First-principles data

Calculations on La2SbI2 [R-3m] with r2SCAN+rVV10 yield a bulk modulus B0 of 24 GPa.
Calculations on Fe2InO4 [C2/m] with DFT (r2SCAN) yield a bulk modulus B0 of 171 GPa.
With r2SCAN+rVV10, we obtain for calcium monohydride [P4/nmm] a bulk modulus B0 of 29 GPa.
Calculations on Mg8AlSn7As16 [I-4] with DFT (r2SCAN) yield a bulk modulus B0 of 54 GPa.
Calculations on Sc4FeGa12 [Im-3m] with DFT (r2SCAN) yield a bulk modulus B0 of 92 GPa.
Calculations on YNiRuGe2 [I-4m2] with DFT (r2SCAN) yield a bulk modulus B0 of 140 GPa.
Calculations on CaYCu4Si4 [P4/mmm] with DFT (PBEsol) yield a bulk modulus B0 of 116 GPa.
With DFT (r2SCAN), we obtain for Ti2GeSi3 [Pmmn] a bulk modulus B0 of 129 GPa.
Calculations on Hf2In [I4/mcm] with DFT (r2SCAN) yield a bulk modulus B0 of 112 GPa.
Calculations on Ba2ZnGe2OS6 [P-421m] with r2SCAN+rVV10 yield a bulk modulus B0 of 48 GPa.
With DFT (r2SCAN), we obtain for Ag8V7TcF48 [P-1] a bulk modulus B0 of 17 GPa.
With DFT (r2SCAN), we obtain for Hf4NiSi [P4/mcc] a bulk modulus B0 of 143 GPa.
Calculations on Ti5Sb [Cmmm] with DFT (r2SCAN) yield a bulk modulus B0 of 110 GPa.
Calculations on HfPd [Cmcm] with DFT (r2SCAN) yield a bulk modulus B0 of 159 GPa.
Calculations on LaFeIrSi2 [I-4m2] with DFT (r2SCAN) yield a bulk modulus B0 of 119 GPa.
Calculations on Li3Pb [Fm-3m] with DFT (r2SCAN) yield a bulk modulus B0 of 27 GPa.
Calculations on Ge2Sb2S5 [P-3m1] with DFT (r2SCAN) yield a bulk modulus B0 of 21 GPa.
With r2SCAN+rVV10, we obtain for Ag2BeGeSe4 [I-4] a bulk modulus B0 of 62 GPa.
With DFT (r2SCAN), we obtain for ZrSbSe [Immm] a bulk modulus B0 of 82 GPa.
With r2SCAN+rVV10, we obtain for Pd2SnBi [Pmmn] a bulk modulus B0 of 113 GPa.
Calculations on MgNiSi2O6 [C2/c] with r2SCAN+U yield a bulk modulus B0 of 130 GPa.
With r2SCAN+rVV10, we obtain for CuBe2GaTe4 [I-4] a bulk modulus B0 of 60 GPa.
Calculations on Ag2MgSnS4 [Pc] with r2SCAN+rVV10 yield a bulk modulus B0 of 59 GPa.
With DFT (r2SCAN), we obtain for Ag24MnSb7O32 [C2] a bulk modulus B0 of 101 GPa.
Calculations on MgCdSn2As4 [I-4] with DFT (r2SCAN) yield a bulk modulus B0 of 54 GPa.
With r2SCAN+U, we obtain for Ca2VO4 [Pbam] a bulk modulus B0 of 144 GPa.
Calculations on Ca3Y4S8 [R-3m] with DFT (r2SCAN) yield a bulk modulus B0 of 67 GPa.
With DFT (r2SCAN), we obtain for Pr2Ni2Au [Cmmm] a bulk modulus B0 of 86 GPa.
With r2SCAN+rVV10, we obtain for LiGe3SbTe5 [R3m] a bulk modulus B0 of 38 GPa.
Calculations on luzonite-type In0.75Ga0.25As [P-43m] with r2SCAN+rVV10 yield a bulk modulus B0 of 63 GPa.
Calculations on Ca2WO5 [P21/c] with DFT (r2SCAN) yield a bulk modulus B0 of 123 GPa.
Calculations on MgSnN2 [Pna21] with r2SCAN+rVV10 yield a bulk modulus B0 of 135 GPa.